DFT results

Calculations on CaCo(CO3)2(01-12) surface (space group #148) (outermost layer a half layer of O, subsurface C, O, a half layer of O and CaCo) with r²SCAN+U yield a calculated gap at face of 3.49 eV.
Calculations on Ca2Sb2S5(10-1) surface (space group #14) (outermost layer Ca, subsurface S) with r²SCAN+rVV10 yield a surface energy of 0.54 J/m².